HSE06@PBE gives RbInH<sub>4</sub> (I-4m2) a calculated lowest direct band-gap energy E<sub>dir</sub> of 4.404 eV. GLLB-SC gives Li<sub>2</sub>AsPS<sub>6</sub> (Cm) (+2% equibiaxial strain in (100)) a calculated lowest direct band-gap energy E<sub>dir</sub> of 3.137 eV.